Simulation summary

amorphous Ga-Zn oxide (Ga:Zn = 1:1), O atom (bonded to 1 Ga and 2 Zn; to 2 Ga and 1 Zn without the defect; 3.76 Å from the defect) at interstitial H (charge +1; as a hydroxyl; nearest metals Ga at 2.4 Å, Zn at 2.6 Å, Zn at 2.9 Å, Ga at 3.2 Å and Zn at 3.2 Å) / LAK on r2SCAN geometries (remark: such values missed their lab check; a learned potential made the glass; includes a lasting rearrangement of the glass) / ¹⁷O QCC (C_Q) 4.36 MHz
bare bixbyite In2O3(111), recoil ejection of O from the surface, 25° off-normal (outward) kick at a random open azimuth on the outermost O atom, 3-fold O-In bonded to the surface, 1.78 nm² surface cell at 0 K / r2SCAN / mean O–In anchoring bond length, pre-kick 2.14 angstrom / Bader charge on the kicked O atom before the kick -1.22 e / pre-recoil average Bader net charge of the indium atoms bonded to it 1.90 e
the gas-phase insertion SiBr4 + SiF2 → SiBr3SiBrF2 / ωB97X-D3(BJ) / entropy of activation at 298 K and 1 bar (singlet pathway, from separated reactants) -160.3 J/(mol K) / zero-point energy correction to the activation enthalpy from separated reactants (singlet pathway) 3.3 kJ/mol
bare W(110) surface, C atom (bonded to O and W; one of 3 alike) of intact adsorbed W(CO)6, areal coverage of 0.88 per square nanometer / RPBE ΔSCF on r2SCAN+rVV10 geometries (remark: its lab check passed, but had no case like this; partly dissociated, with a bond stretched by over 18%; at best metastable, as a reacted form is lower) / C 1s core-level binding energy (CLBE, Fermi-level reference, aligned to one measured peak) 285.84 eV
amorphous oxide with a metal composition of In:Ga:Zn = 1:1:4, O atom (bonded to 4 Zn; 3.63 Å from the defect) at an O vacancy (charge +2; the missing O was bonded to 1 Ga and 3 Zn; nearest metals Ga at 1.8 Å, Zn at 2.0 Å, Zn at 2.3 Å, Zn at 2.5 Å and Ga at 2.9 Å) / r2SCAN (remark: such values missed their lab check; a learned potential made the glass) / ¹⁷O QCC (C_Q) 2.20 MHz / electric-field-gradient (EFG) asymmetry η 0.48
non-crystalline Ga2O3, O atom (bonded to 3 Ga; 3.14 Å from the defect) at interstitial H (charge +1; as a hydroxyl; nearest metals Ga at 2.3 Å, Ga at 2.4 Å, Ga at 2.7 Å, Ga at 2.7 Å and Ga at 3.0 Å) / LAK on r2SCAN geometries (remark: such values missed their lab check; a learned potential made the glass) / ¹⁷O QCC (C_Q) 4.58 MHz
a-InZnO (In:Zn = 1:3), Zn atom (bonded to 4 O; 3.19 Å from the defect) at interstitial H (charge -1; as H on metal; nearest metals In at 1.8 Å, Zn at 2.5 Å, Zn at 2.6 Å, Zn at 2.7 Å and Zn at 3.2 Å) / r2SCAN (remark: not checked against measurements; a learned potential made the glass; usually not the lowest form at this charge; without the cell's charged background, about 0.2 eV higher per unit of positive charge; with the core hole its sign may differ) / initial-state zinc 1s core-electron binding energy minus its mean value in the film without defects 0.28 eV / initial-state Zn 1s core-level binding energy shift relative to the same atom in the defect-free structure -0.10 eV
abstraction SiH(CH3)3(g) + NH2(g) → SiH(CH2)(CH3)2(g) + NH3(g) / CCSD(T)//ωB97X-D3(BJ) / H(products) − H(reactants) at 298 K -24.3 kJ/mol
reaction Ti(CH3)Cl3* → TiCl3* + CH3* on Al-terminated γ-TiAl(110) precovered with 3.7 CH3CH(CH2)CH3 per nm², cell cross-section 1.37 nm^2 / optB88-vdW//rev-vdW-DF2 (remark: the same calculation in rev-vdW-DF2 missed its lab check on clean surfaces' barriers; the saddle has no imaginary mode on a rigid slab; the layer rearranges into a higher form than its reference, and a lower one may exist; may include a further rebuilding of the surface) / coverage-induced shift of the transition-state energy from its clean-surface value, both relative to the gas phase 1.74 eV
free-standing 4-cation-layer film of hexagonal P-3m1 La2O3 with (0001) faces, 3.9 × 3.9 × 6.1 Å cell setting, -2% equibiaxial strain, adsorbate-free / HSE06 on r2SCAN+rVV10 geometries (remark: not checked against measurements; the k-mesh can miss a band edge) / average bulk-based EA of the two surfaces 1.22 eV
complex of hydrogen with silicon-site carbon close to where Si4O5N2 meets (001)-oriented Si, Si side of interface 1, d = 3.5 Å / HSE06 (remark: one site in one model; not checked against measurements) / energy released on binding a free H atom, with the defect in charge state 0 both before and after 2.21 eV / energy gained on binding a free hydrogen atom when the Fermi level lies at the valence band maximum of silicon 2.45 eV / binding energy E_b with respect to a free H atom (E_F at Si mid-gap, E_b > 0 if bound) 2.21 eV / H binding energy with respect to the isolated atom, Fermi energy at the conduction-band edge of Si (positive if binding is favourable) 2.25 eV
tetragonal TiBaO3, rhodium atom occupying a titanium lattice site / DD-RSH-CAM (remark: the perfect host is probably unstable at 0 K; a charge may not be stable) / zero-phonon line for electron capture in charge state 0 2.92 eV / Franck–Condon shift for electron capture at charge 0 0.98 eV / mean phonon energy of the q → q − 1 electron-capture transition with q = 0 79 meV / Huang–Rhys factor S (lower bound, electron capture, q = 0) 12.3 / classical barrier for nonradiative electron capture in the 0 charge state 0.96 eV / PL peak position for radiative electron capture by the 0 charge state 1.94 eV